reduced-density amorphous InGaZnO4 (ρ = 4.75 g cm⁻³), O atom (neighbours Ga at 1.85 Å (which has 5 O), Zn at 1.88 Å (4 O), In at 2.09 Å (5 O); 2.77 Å from the defect) at an O vacancy holding one H (charge -1; as H on metal; the missing O was bonded to 2 In and 1 Ga; nearest metals Ga at 1.9 Å, In at 2.0 Å, In at 2.2 Å, Zn at 3.3 Å and Zn at 3.4 Å); LAK ΔSCF on r²SCAN geometries (remark: not checked against measurements; a learned potential made the glass; the structure isn't a minimum in HSE06; metals trap two of the electrons, and in HSE06 such forms are almost never as stable as charge +1; without the cell's charged background, about 0.2 eV higher per unit of positive charge); core-electron binding energy shift ΔCEBE of O 1s from the O mean in the defect-free film -0.65 eV